Simulation summary

## non-crystalline silicon-nitrogen (54 at.% Si and 46 at.% N, 2.782 g/cc)
r²SCAN+rVV10 results
remark: a learned potential made the glass; this method failed its lab check; its conductivities tend to be low
κAF(100 K): 0.483 W/m·K
κAF(150 K): 0.744 W/m·K
κAF(200 K): 0.929 W/m·K
κAF(250 K): 1.06 W/m·K
κAF(400 K): 1.27 W/m·K
κAF(500 K): 1.34 W/m·K